Crystal & Symmetry & System & Functional & Result \\
\hline
cubic AgCsF6FrGa & F-43m, #216 & - & r2SCAN+D3(BJ)-ATM & electron effective mass m* 0.44 m_0 \\
InGaTe2 & R-3m & - & r2SCAN+D4 & DOS within ~0.2 eV of E_F 0.418 states/eV per atom; Fermi velocity averaged over the Fermi surface 8.889 10⁵ m/s \\
monoclinic Ba2O6PbPt2Sr & Cm, #8 & -0.8% biaxial strain in the (010) plane & HSE06 & maximum first-shell O–neighbour separation r_max 2.057 angstrom; lattice strain perpendicular to the (010) planes 0.347 % \\
orthorhombic HfPt5 & Cmmm, #65 & - & HSE12s & calculated bandgap 0.0 eV \\
monoclinic CaGe3S4 & Pm, #6 & +1.2% biaxial strain in the (010) plane & evGW0@r2SCAN & calculated minimum direct band gap 1.137 eV \\
tetragonal CaCoGeSi2 & I4mm, #107 & - & r²SCAN & min. optical phonon freq. at Γ (imag. as negative) 113.1 cm^-1 \\
tetragonal ordered Al2Sn0.5Si0.5Se & I-4, #82 & - & r²SCAN & lattice parameter a 5.833 angstrom; cell parameter along the c axis 11.81 angstrom; ρ 3.410 g/cc; mean nearest-neighbour (NN) spacing 2.486 angstrom \\
trigonal BaCd2O3 & P-3m1, #164 & - & LDA & electron effective mass m* 0.23 m_0 \\
CdTiTeO6 & P312 & - & HSE06 & min. optical phonon freq. at Γ (imag. as negative) 94.06 cm^-1 \\
NaLi2AcP2 & P-3m1 & -1.5% biaxial strain in the (0001) plane & HISS+SOC & calculated bandgap 1.6 eV \\
BaTa2O6 & C2/m & - & r²SCAN & min. optical phonon freq. at Γ (imag. as negative) 79.54 cm^-1; κ_l,avg (300 K) 4.910 W m-1 K-1; average κ_L at 300 K (isotopically pure) 4.919 W m-1 K-1 \\
tetragonal Ge2HfO8Sn & I-4, #82 & - & PET-MAD-S 1.6 (machine-learned potential) & cell volume per atom 10 Å^3/atom \\
CdMgZn2Te4 & I-4 & - & HSE06 & calculated minimum direct band gap 2.252 eV; harmonic mean of the directional hole effective masses 0.277 m_0 \\
Ag2HgGeS2Te2 & Fmm2 & - & LDA & cell volume per atom 26 Å^3/atom \\
hexagonal AsAuCa & P-6m2, #187 & - & PET-MAD-S 1.6 (machine-learned potential) & single-crystal elastic constant C44 18.11 GPa; Poisson's ratio (Voigt–Reuss–Hill average) 0.307; longitudinal wave velocity of the polycrystalline aggregate 3.501 km/s; polycrystalline transverse sound velocity 1.848 km/s; Debye temperature from elastic constants 217.0 K \\
NbTi2InB & P4/mmm & - & PBEsol & resistivity–mean free path product in the basal plane 16.11 10⁻¹⁶ Ω m²; ρ × λ parallel to the c axis 12.68 10⁻¹⁶ Ω m²; Poisson's ratio (Voigt–Reuss–Hill average) 0.264; longitudinal wave velocity of the polycrystalline aggregate 6.304 km/s; polycrystalline transverse sound velocity 3.571 km/s; Debye temperature from elastic constants 468.7 K \\